First-principles data

Task: estimate the a mean-field microkinetic model on RPBE//rev-vdW-DF2 (worse than guessing on published processes) result for thermal ALD of Ir on Ir(111) from Ir(acetylacetonate)(CO)2, followed by H2O (doses: 10 Pa for 2 s then 100 Pa for 10 s, with 5 s purges, acac: acetylacetonate) (remark: this model missed its lab check; the model has no sink for the precursor's carbon, so any that stays limits growth; no growth of Ir, with solid C favoured; that may be false, as this functional puts deposition too far uphill).
Answer: net Ir GPC at 100 °C 0.00 atoms/nm², net Ir GPC at 200 °C 0.00 atoms/nm² and net Ir GPC at 300 °C 0.0088 atoms/nm²